DFT results

Pt₆SrB₂ (space group P6/mmm, no. 191); r2SCAN meta-GGA; absorptive part of the interband relative permittivity at 3 eV 12; absorptive part of the interband relative permittivity at 5 eV 5.4
CdSrNa₂F₆ (space group P2₁/c, no. 14); HSE06 hybrid DFT; theoretical VBM–CBM gap 6.79 eV